As measured, BaTiO3 (P4mm) has a band gap of 3.22 eV (perovskite). According to LC-ωPBE, tetragonal BaTiO3 has a calculated largest energy gap near the Fermi level of 8.616 eV and a calculated energy gap between occupied and unoccupied states of 8.616 eV.
According to mBEEF, Ca substituting for Sr in Sr2MgAg3Bi4 in C222 (1 in 6) has a density of states within about 0.4 eV of the Fermi energy of 0.157 states/eV per atom.